MACE-MPA-0+D3(BJ) (machine-learned potential) predicts that Ga2Al2CaO7 (No. 2) has a transverse speed of sound in a polycrystal of 3.302 km/s and an elastic Debye temperature of 467.2 K.

PBEsol predicts that YNbO4 (P21) has a transverse speed of sound in a polycrystal of 3.696 km/s and an elastic Debye temperature of 538.4 K.

PET-MAD-S 1.6 (machine-learned potential) predicts that AlInScYN4 (No. 6) has a transverse speed of sound in a polycrystal of 4.353 km/s and an elastic Debye temperature of 634.8 K.

PET-MAD-S 1.6 (machine-learned potential) gives Ir3Te5Se (No. 8) a transverse speed of sound in a polycrystal of 2.156 km/s and an elastic Debye temperature of 249.3 K.

PET-MAD-S 1.6 (machine-learned potential) predicts that ordered Sc0.6Al0.3In0.1N (No. 6) has a transverse speed of sound in a polycrystal of 5.645 km/s and an elastic Debye temperature of 848.0 K.

PET-MAD-S 1.6 (machine-learned potential) gives Nb4AsN3 (C2) a transverse speed of sound in a polycrystal of 4.166 km/s and an elastic Debye temperature of 591.5 K.

GFN1-xTB (tight binding) predicts that ordered Mg0.5Cd0.5Ga2O4 (No. 216) has a transverse speed of sound in a polycrystal of 2.362 km/s and an elastic Debye temperature of 349.5 K.

PET-OMat-S (machine-learned potential) gives ordered Hf2.5Ti0.5CrN4 (No. 139) a transverse speed of sound in a polycrystal of 3.477 km/s and an elastic Debye temperature of 519.7 K.

PBEsol predicts that Th2AsPTe2 (No. 115) has a transverse speed of sound in a polycrystal of 2.133 km/s and an elastic Debye temperature of 239.7 K.

MACE-MPA-0 (machine-learned potential) gives SiAsPO7 (No. 4) a transverse speed of sound in a polycrystal of 4.619 km/s and an elastic Debye temperature of 695.8 K.

PET-OMAD-S (machine-learned potential) predicts that Cu4Cd2Sn2Te7S (Cm) has a transverse speed of sound in a polycrystal of 1.709 km/s and an elastic Debye temperature of 187.5 K.

PET-OMat-S (machine-learned potential) gives Co6ZrSi5Ge (No. 183) a transverse speed of sound in a polycrystal of 4.192 km/s and an elastic Debye temperature of 600.8 K.